Simulation summary

## the gas-phase reaction V(OiPr)4 + H2O → V(OH)(OiPr)3 + iPrOH
transition-state theory on ωB97M(2)//PBE0-D3(BJ) results
remark: not checked against measurements; the saddle lies below the separated products; the barrier from the reactants' complex may be much higher
log10(k′/s⁻¹), with k′ the pseudo-first-order rate constant at 100 Pa co-reactant and 200 °C: -0.4
log10(k′/s⁻¹), with k′ the pseudo-first-order rate constant at 100 Pa co-reactant and 300 °C: 0.1
log10(k′/s⁻¹), with k′ the pseudo-first-order rate constant at 100 Pa co-reactant and 400 °C: 0.4

## lanthanum–gold neutral-atom pair in isolation, screened-to-unscreened ratio of the internuclear potential, for the lowest state found
scalar-relativistic r²SCAN results
remark: not checked against measurements; r2SCAN's free La atom has a configuration that isn't the lowest in CCSD(T)
screening function Φ(R = 2 Å): 2.63e-05
screening function Φ(R = 2.2 Å): -6.18e-05
screening function Φ(R = 2.4 Å): -0.000113

## bare copper(111), reaction [C5H7O2]* + Ru(tmm)(CO)3 → [C5H7O2]Ru(tmm)(CO)2* + CO (Ru(tmm)(CO)3 = tricarbonyl(trimethylenemethane)ruthenium) at a full inhibitor layer of acetylacetone (enol) (bound by Hacac → C5H7O2* + ½ H2; 2.7 per nm²), cell footprint 1.48 nm², gas pressure set to 10 Pa
transition-state theory on optB88-vdW//r²SCAN+rVV10 results
remark: not checked against measurements; from a constrained structure, not a true saddle; the final products' energy is unknown; with estimated vibrations
common logarithm of the net per-site reaction rate in s⁻¹ at 150 °C, competition from other reactions ignored: -18.7
common logarithm of the net per-site reaction rate in s⁻¹ at 250 °C, competition from other reactions ignored: -15.2
common logarithm of the net per-site reaction rate in s⁻¹ at 350 °C, competition from other reactions ignored: -12.7

## nitrogen substituting for oxygen in amorphous indium gallium zinc oxide (In:Ga:Zn = 1:4:1), O site originally coordinated by three Ga atoms at 1.83, 1.87 and 1.97 Å
HSE06 results
remark: a learned potential made the glass; not checked against measurements, and a related check on crystals missed; a single hole may be bound too weakly; one site in one model
(0/+) thermodynamic transition level below the conduction band edge: 1.28 eV
(−/0) thermodynamic transition level below the conduction band edge: 1.35 eV
(0/+) thermodynamic transition level above the valence band edge: 1.70 eV
(−/0) thermodynamic transition level above the valence band edge: 1.64 eV

## amorphous In-Ga-Zn oxide (In:Ga:Zn = 1:2:1), Zn atom (bonded to 5 O; 3.59 Å from the defect) at an O vacancy holding one H (charge +1; as H on metal; the missing O was bonded to 1 In, 2 Ga and 1 Zn; nearest metals Ga at 1.8 Å, Ga at 2.1 Å, In at 2.2 Å, Zn at 2.4 Å and Zn at 3.6 Å)
r2SCAN results
remark: not checked against measurements; a learned potential made the glass; without the cell's charged background, about 0.2 eV higher per unit of positive charge; with the core hole its sign may differ
initial-state Zn 1s core-level binding energy shift relative to the Zn average in the defect-free film: -0.11 eV
change in the atom's initial-state Zn 1s binding energy on introducing the defect: 0.02 eV

## CHFCl⁺ → CFCl⁺ + H (gas phase)
ωB97M-V//ωB97X-D3(BJ) results
remark: not checked against measurements
fragmentation energy at 0 K: 4.95 eV

## NO adsorbed on Pt(111)
optB88-vdW//rev-vdW-DF2 results
remark: the same calculation in rev-vdW-DF2 missed its lab check
ΔE_ads (negative for stable adsorption): -1.98 eV
formation energy taking NH3(g), H2O(g) and H2(g) as reference states: 2.12 eV

## Hf–O bond cleavage in Hf(OH)3-OHf(OH)3 (a cluster model of HfO2) by NH3 in aqueous solution, 3 added explicit waters, c(etchant) = 1 mol/L, via initial addition of the new group to the metal
LC-ωPBE-D3(BJ)/SMD//B3LYP-D4 results
remark: this method missed its lab check; includes the metal's uptake of water; the metal may hold too few waters; forms with a further bridge, which can be much lower, were left out
G_rel of the reactant complex (RC) at 25 °C, with the infinitely separated reactants set to zero: -76.3 kJ mol⁻¹
G(TS1) − G(separated reactants) for Hf–N formation at 25 °C: -56.3 kJ mol⁻¹
intermediate free energy referenced to the free reactants (bond not yet broken, entering group other than water bonded to the metal, 25 °C): -113.2 kJ mol⁻¹
G(TS2) − G(separated reactants) for the Hf–O bond-breaking step at 25 °C: -45.2 kJ mol⁻¹
relative Gibbs energy of the post-reaction complex (25 °C, separated reactants as zero): -57.9 kJ mol⁻¹